Simulation summary

With Boltzmann equation in PET-OMat, on a structure that the potential relaxed and DFT didn't, we obtain for cobalt(II) pyrovanadate (P21/c) (temperature: 300) (remark: without scattering by spins) a mean LTC at 300 K (phonon Boltzmann equation, machine-learned force field) of 3.95 W m⁻¹ K⁻¹, a phonon thermal conductivity in the direction of highest conductivity at 300 K from Boltzmann transport calculations with an ML potential of 4.39 W m⁻¹ K⁻¹, a MLIP-BTE phonon thermal conductivity at 300 K, minimised over all directions of 3.38 W m⁻¹ K⁻¹, an anisotropy factor κ_lat(max)/κ_lat(min) at T = 300 K from the BTE with MLIP force constants of 1.30, an isotopically pure mean κL at 300 K (MLIP, BTE) of 3.95 W m⁻¹ K⁻¹ and a κL along a at 300 K (MLIP, BTE) of 3.56 W m⁻¹ K⁻¹.
Calculations on Pd3Bi2S2 (I213) with r2SCAN+rVV10 yield a bulk modulus B0 of 78 GPa.
With r²SCAN, we obtain for dolomite-type BaSn(BO3)2 a calculated density of 4.80 g/cc, a decomposition energy ΔEd (compound minus competing phases) of -17 meV per atom and a cohesive energy (E_coh) of 6.08 eV atom⁻¹.
With Meep, on r2SCAN with the gap of HSE06, we obtain for Ba2Ir3O8 (C2/m) a wire-grid polarizer extinction ratio at 365 nm of 1.2 dB and a wire-grid transmission for the passed polarisation at 365 nm of 91 %.
Calculations on LiLuTe2 (P3m1) with r²SCAN yield an E_f of -1.44 eV atom⁻¹.
Calculations on Pb5Bi2Te8 (P-3m1) (gap: own, wavelength: 589, thickness: 500) with r2SCAN with independent particles and r2SCANh's gap yield a spread in the absorption edge across light polarizations of 0.13 eV, a linear absorption coefficient at a wavelength of 589 nm of 43.41 per μm, a theoretical maximum solar cell efficiency for a film 500 nm thick of 28.6 % and an ion-clamped dielectric constant within the independent-particle approximation (IPA) of 20.50.
With HSE06 with spin-orbit coupling, we obtain for CaNb2N3 (P63/mcm) an energy gap Eg from HSE06 with spin-orbit interaction of 0.00 eV and an E_inv (HSE06, negative for inverted bands) of -0.58 eV.
With GGA-PBEsol, we obtain for Zr3Ge2 (P4/mbm) a phonon-limited resistivity along the most conductive direction at 300 K of 29.87 uOhm cm, a maximum-to-minimum directional resistivity ratio of 1.21, a Ziman resistivity ρe-ph at T = 77 K of 4.83 uOhm cm, a temperature coefficient of the phonon-limited resistivity at 300 K of 0.367 % per K, a Drude relaxation time at 300 K of 11.5 fs and a plasma frequency (PBEsol) of 3.55 eV.
With r²SCAN, we obtain for Li2Y4InGe4 (C2/m) a magnetic moment of 0.00 Bohr magnetons per atom.
With r²SCAN, we obtain for digold trioxide (Fdd2) a magnetic moment of 0.00 Bohr magnetons per atom.
With HSE, we obtain for lithium triniobate (P21/c) (remark: without LO-TO splitting) a highest Γ-point phonon frequency of 929 cm-1.
With r2SCAN+rVV10, we obtain for K2TcBr6 (Fm-3m) an E_f of -1.27 eV atom⁻¹.
With strained cells' stresses (r2SCAN+D4), we obtain for Bi4Te3Se3 (R3m) a longitudinal elastic stiffness given to AMSET of 52 GPa.
Calculations on Ca3ZnO (Cmcm) with r²SCAN yield a highest magnetic moment on any atom of 0.12 μB, a saturation magnetic polarisation Js of 0.00 T and an absolute value of the spin polarization at EF of 25 %.
Calculations on Ag2V2O7 (P-1) with r2SCANh yield a calculated energy band gap of 1.44 eV.
Calculations on Cu2AlBS4 (I-4) with a learned potential, at 300 K with vibrations, on a structure that the potential relaxed and DFT didn't yield a V(300 K) from an ML potential including phonons of 16.34 Å^3/atom.
Calculations on ScAl3N4 (Cm) with Boltzmann equation in r2SCAN yield a relative coherence contribution to the lattice thermal conductivity at 300 K (BTE, r2SCAN) of 0.00 %, a ratio of κL in the most conductive direction to that in the least conductive at 300 K (Boltzmann transport, r²SCAN) of 1.50, a minimum over directions of the r2SCAN lattice thermal conductivity (LTC) at 300 K of 72.6 W m⁻¹ K⁻¹, an average phonon broadening relative to mode frequency at 300 K from the BTE with the r2SCAN functional of 0.30 % and an average lattice thermal conductivity at 300 K from the Boltzmann transport equation with r2SCAN of 86.29 W m⁻¹ K⁻¹.
With r²SCAN, we obtain for rock-salt calcia a low-frequency dielectric constant of 14.0. When CaO (Fm-3m) is measured, the static permittivity is 12.2 (single crystal, 298 K).
Calculations on CuCdAlS3 (Cm) with r2SCAN+rVV10 yield a modulus of rigidity (G) of 27 GPa and a Young modulus of 72 GPa.
With ensemble Monte Carlo (on r2SCAN's valleys corrected by HSE06), we obtain for InNbO4 (P2/c) (remark: with couplings borrowed from higher states) an electron drift velocity vd at E = 300 kV/cm of 0.50 10⁷ cm/s.
Calculations on ScCuSi (P-62m) with r²SCAN yield an unscreened plasma frequency ωp from the r²SCAN functional of 2.19 eV, a r2SCAN square-wire resistivity ρ (w = 8 nm, T = 300 K) of 37.1 uOhm cm, a r2SCAN electron-phonon resistivity at 77 K in the Ziman approximation of 3.31 uOhm cm, a Drude momentum relaxation time at T = 300 K calculated with r²SCAN of 35.1 fs, a temperature coefficient of resistivity (TCR) due to electron-phonon scattering at 300 K, calculated with r2SCAN of 0.394 % per K and a resistivity anisotropy ρ_max/ρ_min (r2SCAN) of 2.42.
Calculations on cadmium polonide (F-43m) with Boltzmann equation in r2SCAN+rVV10 yield a relative coherence contribution to the lattice thermal conductivity at 300 K (BTE, r2SCAN) of 2.42 % and an average phonon broadening relative to mode frequency at 300 K from the BTE with the r2SCAN functional of 3.14 %.
With r²SCAN, we obtain for Sc4Bi3Se (R-3m) a width of the spectral range with hyperbolic behavior of 0.07 eV, a chroma √(a*² + b*²) of 2, a CIELAB lightness of 72, a CIELAB a* of -1, a yellowness (b*) of -2 and a minimum plasma energy over polarizations of 1.59 eV.
Calculations on Ga2GeSe (I-42d) with r2SCAN's bands fitted to HSE06's (with spin-orbit coupling) yield a HSE06 band gap of the underlying bands, including spin–orbit coupling of 1.22 eV.